| crystal | space group | case | method | remark | substitution energy [eV] |
|---|---|---|---|---|---|
| triclinic Ba3Cu4Sb4 | P-1 | Au_Cu center (3-fold site), substitution level 1/12 | PET-OMat-S (machine-learned potential) | - | -0.66 |
| hexagonal Ga2S3 | - | C_S center (site 3 of 3), substitution level 1/18 | DFT (PBEsol) | - | 5.22 |
| chalcostibite CuSbS2 | - | In_Cu center, substitution level 1/8 | PET-OMAD-S+D3(BJ) (machine-learned potential) | - | 0.46 |
| rhombohedral Hf3NbN4 | R-3m | Bi_Nb center, substitution level 1/4 | hybrid DFT (HSE06) | doubtful: it includes the strain energy of another functional's geometry | 6.82 |
| monoclinic ordered Mg0.5Zn0.5O | Pm | H_O center (site 2 of 6), substitution level 1/16 | DFT (r2SCAN) | - | 6.28 |
| SrTaNO2 | I4cm | Ba substituting for Sr, 1 in 8 | PET-MAD-S 1.6 (machine-learned potential) | - | 0.28 |
| monoclinic SnSi2N4 | Cc | O_N center (site 2 of 4), substitution level 1/16 | LAK | doubtful: it includes the strain energy of another functional's geometry | -1.14 |
| tetragonal Zr4MoIr3 | I4/mmm | Co_Ir center (site 2 of 2), substitution level 1/12 | DFT (r2SCAN) | - | 1.08 |
| trigonal SrLaIr2Ga2 | P-3m1 | Cu_Ir center, substitution level 1/8 | DFT (r2SCAN) | - | 0.92 |
| trigonal NiBiTe | P3m1 | P_Bi center, substitution level 1/9 | DFT (r2SCAN) | - | 0.21 |
| trigonal Hf2PtS6 | P-3m1 | I_S center (site 3 of 3), substitution level 1/24 | r²SCAN+D3(BJ) | - | 1.18 |
| tetragonal Ba2Ca2PBiO | I4mm | Sr_Ba center (6-fold site), substitution level 1/10 | DFT (r2SCAN) | - | -0.01 |
| orthorhombic Rb2PdO2 | Immm | S_O center, substitution level 1/14 | DFT (LDA) | doubtful: it includes the strain energy of another functional's geometry | 1.36 |
| monoclinic ordered Sn0.5Si3.5Ge3C | Cm | N_C center (4-fold site), substitution level 1/6 | DFT (PBEsol) | doubtful | -0.72 |
| CrPt2Al4 | C2/m | Si substituting for Al (11-fold site), 1 in 24 | PET-OMat-S (machine-learned potential) | - | 0.80 |
| monoclinic ordered Hf0.6Ti0.4C | C2/m | Ta_Ti center, substitution level 1/6 | hybrid DFT (HSE06) | doubtful: it includes the strain energy of another functional's geometry | -0.29 |